## Rb2Tl2Cl5 (Ima2)
r2SCAN+rVV10 results
mean Rb Bader volume: 29.9 Å3
mean Tl Bader volume: 28.6 Å3
mean Cl Bader volume: 35.3 Å3

## Ni8SnAs2 (P-1)
r2SCAN meta-GGA results
calculated band gap: 0.0 eV

## Ag6Au5Bi (Cmmm)
r2SCAN meta-GGA results
calculated band gap: 0.0 eV

## Hf3PdAl3Ge2 (P-62m)
r2SCAN meta-GGA results
wavelength of the dip in reflectivity: 460 nm
R at the reflectance dip: 45 %